At the r2SCAN level, ZnSc6Se3S2 (space group #12) shows a reflectance (450 nm) of 32 %, a reflectance (550 nm) of 41 %, a reflectance (633 nm) of 48 % and a reflectance (650 nm) of 49 %.
According to r²SCAN+U, MnPaO3 (manganese protactinium oxide) (space group #167) has a magnetisation of 0.63 T and a spin polarisation at Fermi level of -90 %.
At the r²SCAN+U level, MnTcO4F (space group #12) shows a mean Bader charge (Mn) of 1.70 e, a mean Bader charge (Tc) of 2.62 e, a mean Bader charge (O) of -0.88 e and a mean Bader charge (F) of -0.79 e.
At the r2SCAN level, La3UO6Cl3 (space group #176) shows an electron density of states mass of 5.8 m_e, an effective density of conduction states at 300 K of 3.5e+20 per cm³, a distance to the next conduction band of 0.00 eV, a hole mass of 1.8 m_e, a hole density of states mass of 1.6 m_e and an effective density of valence states at 300 K of 5e+19 per cm³.
At the r2SCAN level, TiAu4Zn intermetallic (space group #12) shows a states at the Fermi level of 0.35 per eV per atom.
According to r2SCAN, the 119Sn Mössbauer spectrum of YPd4Sn12 intermetallic (space group #204) has an isomer shift against CaSnO3 or SnO2 (Sn) of 2.24 mm/s, a quadrupole splitting (Sn) of 0.78 mm/s, a field gradient Vzz (Sn) of -8.29 ×10²¹ V/m² and a field gradient's asymmetry (Sn) of 0.93.
At the r2SCAN level, RbYGeSe3 (space group P21/m) shows a r2SCAN gap without the coupling of 1.22 eV.
At the r2SCAN level, Ti6Ni16Si7 (space group Fm-3m) shows a bulk modulus of 215 GPa.